DFT results

| Crystal | Space group | Method | Result |
|---|---|---|---|
| Mg2TeSe | R3m | HSE | calculated band gap 2.63 eV |
| Zn2TiON2 | P21 | TASK | calculated excess of the least direct gap over the band gap in TASK 0.23 eV |
| Sr2Si | Pnma | HSE06, with r2SCAN's spin-orbit correction | calculated band gap in the photodiode 0.70 eV |
| YIn7 | Fm-3m | r2SCAN with the coupling to phonons | Sommerfeld coefficient γ in r2SCAN, with any correction for spin-orbit coupling 15.97 mJ/(mol K²) |
| Sc3BO6 | Pnma | r2SCAN+rVV10 | volume 10.8 Å³/atom |
| ZrSn2 | Fddd | r²SCAN | density 7.97 g/cm³; energy above competing phases -46 meV/atom; cohesive energy 4.47 eV/atom; states at Fermi level 0.34 per eV per atom |
| HfVAs | Pnma | r²SCAN | density 10.43 g/cm³; energy above competing phases -84 meV/atom; cohesive energy 5.52 eV/atom; states at Fermi level 0.37 per eV per atom |
| Dy3Cd8 | R-3m | r2SCAN+rVV10 | volume 22.9 Å³/atom |
| Tm2O2(CN2) | P-3m1 | r²SCAN | volume 13.2 Å³/atom |
| Sr2MgWO6 | C2/m | r²SCAN | density 6.43 g/cm³; cohesive energy 6.05 eV/atom |
| HoRu2SiC | Cmcm | GGA-PBEsol | phonon-limited resistivity at 300 K along the best direction 27.81 μΩ cm; ratio of the highest to the lowest resistivity by direction 1.87; phonon-limited resistivity at 77 K by Ziman's formula 4.89 μΩ cm; rise of the phonon-limited resistivity with temperature at 300 K 0.392 % per K; Drude lifetime of the electrons at 300 K 11.4 fs; plasma energy in PBEsol 3.41 eV |
| CrTiTaO6 | P42nm | HSE | calculated band gap 3.55 eV |